Calculated properties

Ge2Si3C5 in P1, triclinic, point defect Bi_{Ge} (next to 1 C), 1 in 8 by HSE06 -> electronic DOS in a window of about ±0.4 eV centered on the Fermi energy 0.113 states/eV per atom
W5S7Se3 in Cm, monoclinic by HSE06+D3(BJ) (remark: doubtful: it includes the strain energy of another functional's geometry) -> E_f -0.88 eV/atom
(110)-oriented Au4Nb surface in I4/m, tetragonal, 13.5 Å film by vdW-DF-C09 -> work function φ 4.88 eV
Co3RuSr2Ge4 in C222, orthorhombic, point defect Fe_{Co} (site 2 of 3), 1 in 9 by PET-OMat-S (machine-learned potential) -> energy of substitution 0.27 eV
VHf2Se3Te3 in Cm, monoclinic by vdW-DF-cx -> electronic DOS in a window of about ±0.2 eV centered on the Fermi energy 0.522 states/eV per atom, spin polarization near E_F 69.93 %, max. atomic spin moment m_s 1.567 μB
(110)-oriented FeSi surface in Pm-3m, cubic, 17.4 Å film by PBEsol -> work function φ 5.03 eV
TiS2 in R3m, sheet, 2 layers by r2SCAN+D3(BJ) (remark: doubtful) -> ionization potential 6.69 eV
Ti6PdSn in Pm-3, neutral Sn vacancy, 32-atom cell, from the pure elements by LDA (remark: doubtful: it includes the strain energy of another functional's geometry) -> energy of formation 4.48 eV
Sn4CdMgO6 in Cm, monoclinic, neutral point defect Vac_{Sn} (site 4 of 4), 36-atom cell by r2SCAN+D3(BJ) -> avg. 1NN radial relaxation around the defect (+ outward, − inward) 0.279 angstrom, maximum host-atom displacement 0.950 angstrom
FeTl2LiF6 in Fm-3m, cubic, neutral point defect Vac_{F}, 40-atom cell, from the pure elements by PBEsol -> energy of formation 3.58 eV
(10-10)-oriented Fe3La2 surface in P-3m1, trigonal, 7.0 Å film by HISS (remark: doubtful: it includes the strain energy of another functional's geometry) -> surface energy 1.09 J/m²
Ti2Sn, (10-10) film, about 8 Å thick, with Si for the outermost Sn by PBEsol -> mean nearest-neighbour (NN) spacing 2.630 angstrom, thickness t measured between outermost atomic centres 6.657 angstrom, nearest-neighbor distance between a substituted site and the rest of the film 2.492 angstrom